Calculated properties

DFT (PBEsol) run on BaNiSn2 (space group R-3m) finished: minimum optical phonon frequency ω_min at the Γ point (imaginary modes negative) = 86.21 cm^-1
WC run on Zr2ZnIn intermetallic (space group Pmmm, #47) finished: minimum optical phonon frequency ω_min at the Γ point (imaginary modes negative) = 118.9 cm^-1
PET-OMat-S (machine-learned potential) run on Ti2CrZn intermetallic (space group P4/mmm, #123) finished: minimum optical phonon frequency ω_min at the Γ point (imaginary modes negative) = 140.6 cm^-1
DFT-LDA run on F7 In3 Se1 (space group P3m1, #156) finished: minimum optical phonon frequency ω_min at the Γ point (imaginary modes negative) = 38.52 cm^-1